Crystal, Space group, Theory, Result
Cu3Au12Zn, P4/mmm, DFT-r2SCAN, free-carrier plasma frequency 6.98 eV; rms band velocity at the Fermi level 10.3 ×10⁵ m/s; interconnect figure of merit ρλ 10.8 ×10⁻¹⁶ Ω m²; smallest intraband plasma frequency 6.89 eV; maximum plasma frequency 7.02 eV; product of bulk resistivity and mean free path (ρ0λ) along the optimal axis 10.6 ×10⁻¹⁶ Ω m²
FeZn2Al, I4/mmm, DFT-r2SCAN, free-carrier plasma frequency 3.27 eV; rms band velocity at the Fermi level 4.61 ×10⁵ m/s; interconnect figure of merit ρλ 23.4 ×10⁻¹⁶ Ω m²; smallest intraband plasma frequency 3.09 eV; maximum plasma frequency 3.36 eV; product of bulk resistivity and mean free path (ρ0λ) along the optimal axis 21.5 ×10⁻¹⁶ Ω m²
Ca3Al2Sn4, C2/m, DFT-r2SCAN, free-carrier plasma frequency 1.59 eV; rms band velocity at the Fermi level 4.16 ×10⁵ m/s; interconnect figure of merit ρλ 88.4 ×10⁻¹⁶ Ω m²; smallest intraband plasma frequency 0.74 eV; maximum plasma frequency 1.90 eV; product of bulk resistivity and mean free path (ρ0λ) along the optimal axis 63.2 ×10⁻¹⁶ Ω m²
La3PdAg, P-1, DFT-r2SCAN, free-carrier plasma frequency 2.27 eV; rms band velocity at the Fermi level 2.62 ×10⁵ m/s; interconnect figure of merit ρλ 26.6 ×10⁻¹⁶ Ω m²; smallest intraband plasma frequency 2.03 eV; maximum plasma frequency 2.43 eV; product of bulk resistivity and mean free path (ρ0λ) along the optimal axis 23.4 ×10⁻¹⁶ Ω m²
Mn2Al, I4/mmm, DFT-r2SCAN, free-carrier plasma frequency 4.08 eV; rms band velocity at the Fermi level 3.30 ×10⁵ m/s; interconnect figure of merit ρλ 11.4 ×10⁻¹⁶ Ω m²; smallest intraband plasma frequency 2.82 eV; maximum plasma frequency 5.84 eV; product of bulk resistivity and mean free path (ρ0λ) along the optimal axis 6.38 ×10⁻¹⁶ Ω m²
La3Cu4Ge4, Immm, DFT-r2SCAN, free-carrier plasma frequency 2.76 eV; rms band velocity at the Fermi level 4.57 ×10⁵ m/s; interconnect figure of merit ρλ 31.3 ×10⁻¹⁶ Ω m²; smallest intraband plasma frequency 2.37 eV; maximum plasma frequency 3.40 eV; product of bulk resistivity and mean free path (ρ0λ) along the optimal axis 21.3 ×10⁻¹⁶ Ω m²
Tb5Si3C, P63/mcm, DFT-r2SCAN, free-carrier plasma frequency 1.92 eV; rms band velocity at the Fermi level 2.01 ×10⁵ m/s; interconnect figure of merit ρλ 30.0 ×10⁻¹⁶ Ω m²; smallest intraband plasma frequency 1.15 eV; maximum plasma frequency 2.90 eV; product of bulk resistivity and mean free path (ρ0λ) along the optimal axis 14.7 ×10⁻¹⁶ Ω m²
NiNSe, P21/c, r2SCAN+rVV10, free-carrier plasma frequency 2.12 eV; rms band velocity at the Fermi level 2.74 ×10⁵ m/s; interconnect figure of merit ρλ 41.0 ×10⁻¹⁶ Ω m²; smallest intraband plasma frequency 0.20 eV; maximum plasma frequency 2.60 eV; product of bulk resistivity and mean free path (ρ0λ) along the optimal axis 27.5 ×10⁻¹⁶ Ω m²
V4Rh5, I4/mmm, DFT-r2SCAN, free-carrier plasma frequency 2.61 eV; rms band velocity at the Fermi level 2.06 ×10⁵ m/s; interconnect figure of merit ρλ 17.4 ×10⁻¹⁶ Ω m²; smallest intraband plasma frequency 2.31 eV; maximum plasma frequency 3.13 eV; product of bulk resistivity and mean free path (ρ0λ) along the optimal axis 13.5 ×10⁻¹⁶ Ω m²
La5Ir2Cu, I4/mcm, DFT-r2SCAN, free-carrier plasma frequency 2.51 eV; rms band velocity at the Fermi level 2.45 ×10⁵ m/s; interconnect figure of merit ρλ 21.4 ×10⁻¹⁶ Ω m²; smallest intraband plasma frequency 2.35 eV; maximum plasma frequency 2.59 eV; product of bulk resistivity and mean free path (ρ0λ) along the optimal axis 20.4 ×10⁻¹⁶ Ω m²
MgPd2Al, Fm-3m, DFT-r2SCAN, free-carrier plasma frequency 8.15 eV; rms band velocity at the Fermi level 10.3 ×10⁵ m/s; interconnect figure of merit ρλ 7.76 ×10⁻¹⁶ Ω m²
Ca2NiIr3, R-3m, DFT-r2SCAN, free-carrier plasma frequency 3.90 eV; rms band velocity at the Fermi level 4.26 ×10⁵ m/s; interconnect figure of merit ρλ 15.6 ×10⁻¹⁶ Ω m²; smallest intraband plasma frequency 2.86 eV; maximum plasma frequency 4.33 eV; product of bulk resistivity and mean free path (ρ0λ) along the optimal axis 13.0 ×10⁻¹⁶ Ω m²